Computed values

strontium gallate (space group #5), on the lattice of SrAl2O4; DFT (PBEsol); low-frequency dielectric constant 11.2; vs experimental value: unstrained SrGa2O4 (P21/c): static permittivity 9.2 (ceramic, microwave frequency, sintered at 1275 C)
HfTaNi₄Si₄ (space group #65); HSE06 hybrid DFT; bulk modulus B 203 GPa
LiNbO3-type magnesium metasilicate; r2SCAN meta-GGA; formation energy per atom -2.90 eV atom⁻¹; vs experimental value: MgSiO3 (enstatite, Pbca): formation enthalpy -1545.6 kJ/mol (298 K, assessed for consistency with phase equilibria)
Si₃C (space group #12); r2SCAN meta-GGA; lowest zone-center optical phonon frequency (negative if imaginary) 51.49 cm^-1
AlWN3 (space group Ama2); r2SCAN meta-GGA; lowest zone-center optical phonon frequency (negative if imaginary) 62.03 cm^-1; average electronic part of the relative permittivity 5.423; static refractive index n(0) averaged over directions 2.329
SrLaAg2Ga2 (space group P-3m1), +2.4% uniaxial strain along [11-20], other dimensions held; r2SCAN meta-GGA; average nearest-neighbor distance 2.906 Å; shortest bond length from Sr to its first coordination sphere 3.446 Å
YHfRuAg (space group #99); DFT (PBEsol) (remark: without LO-TO splitting); ω_max(Γ) 181 cm^-1
BaIn₂PbO₆ (space group #148); HISS; CBM effective mass 0.38 m0